diffusion of the pair of substitutional Co and a vacancy on Ni sites along the Σ5 (310)[001] symmetric tilt grain boundary in CsCl-type NiAl
functional: RPBE
remark: not checked against measurements
defect segregation energy with respect to bulk NiAl (negative = bound): 0.02 eV

diffusion of the interstitial H along the coincidence interface of NiAl(110) with Ru(0001), matched at 8:15 surface cells, rotated by 30°, Ru strained by -0.2% and -2.2%
functional: RPBE
remark: the same calculation in r2SCAN missed its lab check; an idealized interface
defect segregation energy with respect to bulk NiAl (negative = bound): -0.60 eV

diffusion of the pair of substitutional P and a vacancy on Ni sites along the coincidence interface of NiAl(110) with Si-terminated 3C-SiC(111), 10:14 supercell match, relative rotation 10.9°, with the strain (1.4% and -0.6%) applied to SiC
functional: RPBE
remark: the same calculation in r2SCAN missed its lab check; an idealized interface
defect segregation energy with respect to bulk NiAl (negative = bound): -1.60 eV